Calculated properties

LAK on r2SCAN geometries gives an O atom (bonded to 3 In at 2.01 to 2.10 Å) in amorphous In-Ga oxide (In:Ga = 1:1) (defect-free, quenched sample 6) (remark: such values missed their lab check; a learned potential made the glass) a quadrupole coupling C_Q of ¹⁷O of 5.02 MHz. r²SCAN predicts that Cl substituting for Si at the coincidence interface of Si-terminated CoSi2(111) with bcc Ta(110) (area per solute 1.22 nm², surface cell ratio 5:8, relative rotation 24.7°, residual Ta strain 0.5% / -1.5%) (remark: not checked against measurements; an idealized interface, with no sites tried inside the Ta) has a segregation energy from a substitutional site in bulk CoSi2 (negative if bound) (most stable site) of -0.89 eV. LC-ωPBE-D3(BJ)/SMD//B3LYP-D4 predicts that Si-Si scission by F⁻(aq) (Si model cluster: Si(OH)3-SiH2SiH3) (explicit solvation by 3 further H2O, 1 mol dm⁻³ etchant, by an associative mechanism) (remark: this method missed its lab check) has a Gibbs energy barrier at 25 °C (largest rise from the reactants or any minimum reached first) of 60.8 kJ/mol and a log10 of the Eyring rate per bond in s⁻¹ (25 °C, 1 mol/L of etchant) of 2.1. r2SCAN+rVV10 gives an unsupported 6-cation-layer Hf0.5Zr0.5O2 (111) slab cleaved from the monoclinic P21/c phase (Hf and Zr in alternate planes, bare, doped with 1 La for Hf and 1 interstitial H per 49 Å² cell, dopants in the second cation layer) (remark: not checked against measurements) a mean effective coordination number of La of 7.1, a mean bond length of La of 2.444 Å, a mean Bader charge of La of 2.18 e, a shortest distance from La to H of 3.71 Å and a mean change in the bond vectors far from the dopants of 0.01 Å. PBEsol ΔSCF on r2SCAN+rVV10 geometries gives a surface O atom (bonded to Zn, and to Si of the adsorbate; accepting an H bond from O; 0.1 Å below the adsorbate-free surface's top heavy atom) beside the adsorbed product of the step O-H* + SiH(NMe2)3 → O-SiH(NMe2)2* + HNMe2 on hydroxylated wurtzite ZnO(10-10) slab with surface densities of 3.0 terminal OH, 3.0 bridging OH and 3.0 H2O per nm² (surface coverage 0.75 nm⁻²) (remark: its lab check passed, but had no case like this; the product may have lower forms) a core-level O 1s binding energy (from the vacuum level of the adsorbate-free surface, calibrated to one measured line) of 535.19 eV and a core-level O 1s binding-energy shift (relative to the substrate's own line) of 0.14 eV. r2SCAN molecular dynamics gives the recoil ejection of SiF2 from the surface of α-quartz SiO2(0001), geminal silanol density 9.7 nm⁻², OH-to-F conversion 6.3 nm⁻² (E_recoil = 17.77 eV applied to SiF2 as a whole along the outward surface normal, 2 Si-O surface bonds, Si 1.28 Å below the topmost atom, 1.44 nm² cell, 0 K, single trajectory, desorbing fragment = kicked atoms and any ligands dragged along, minus those lost) (remark: may be off, as the trajectory didn't conserve energy well) a magnetic moment within the departing fragment's atomic spheres (at 7.51 fs) of 0.00 μB, a magnetic moment within the departing fragment's atomic spheres (at 16.49 fs) of 0.00 μB, a magnetic moment within the departing fragment's atomic spheres (at 26.23 fs) of 0.00 μB, a magnetic moment within the departing fragment's atomic spheres (at 42.73 fs) of 0.00 μB, a magnetic moment within the departing fragment's atomic spheres (at 84.73 fs) of 0.00 μB and a magnetic moment within the departing fragment's atomic spheres (at 200.23 fs) of 0.00 μB. r²SCAN predicts that dissolved Zn in TiSi2 [Cmcm] (rich limits set by the pure elements or spontaneous vacancies, ignoring other compounds) (remark: not checked against measurements) has an equilibrium activation energy of diffusion as an interstitial, from its most stable site (Ti-rich) of 5.85 eV and an equilibrium activation energy of diffusion as an interstitial, from its most stable site (Si-rich) of 5.15 eV. CCSD(T)//ωB97X-D3(BJ) predicts that the gas-phase dissociative electron attachment e⁻ + Se(NH2)(NEt2) → Se(NEt2) + NH2⁻ (remark: not checked against measurements) has a thermochemical threshold energy at 0 K of 1.48 eV. r²SCAN predicts that a Mo_Al substitutional defect at the Σ9 (221)[1-10] symmetric tilt GB in NiAl (CsCl type) (Al substitutional site, 0.2 Å off the boundary plane, 1 solute/0.74 nm²) (remark: not checked against measurements) has a segregation energy from a substitutional site in bulk NiAl (negative if bound) of -0.49 eV. PBEsol on r2SCAN+rVV10 geometries predicts that a short-circuited TiN(111)/Al0.67Sc0.33N(0001)/TiN(111) capacitor with a wurtzite film and Ti-terminated electrodes (8 cation planes thick, ordered alloy with zigzag chains of the rarer cation, rock-salt TiN strained to fit the film, abrupt single-domain model, polarized from bottom to top, with one added N atom in the layer of cation plane 7 from the bottom, one per 55 Å², neutral cell) (remark: not checked against measurements; the electrode is strained by up to 5.6%; the defect may be spread over several sites) has a formation energy of the added N (relative to N2 at 0 K, uncorrected) of 1.97 eV. RPBE predicts that a single Mn adatom on Zn(0001) (remark: the same calculation in r2SCAN+rVV10 missed its lab check on barriers; the search for paths was incomplete; a saddle lies slightly off the traced path; functionals disagree on its spin) has a hopping diffusion barrier in the easiest direction of 0.112 eV and a barrier for exchange with a surface atom of 0.484 eV. HSE predicts that an In vacancy near the HfO2/InAs(001) interface with In termination (1.0 Å deep in InAs from its bottom cation-terminated (001) interface with HfO2 (interface 2), site with 2 As and 2 O nearest neighbors) (remark: one site in one model; one charge is only metastable; the defect moves or rebonds away from this site; this method missed its lab check) has a transition level above valence band of InAs (+1/-1) of 0.83 eV, a transition level below conduction band of InAs (+1/-1) of -0.59 eV, a transition level above valence band of amorphous HfO2 (+1/-1) of 2.98 eV, a transition level below conduction band of amorphous HfO2 (+1/-1) of 2.57 eV, a transition level above valence band of InAs (0/-1) of 0.69 eV and a transition level below conduction band of InAs (0/-1) of -0.44 eV.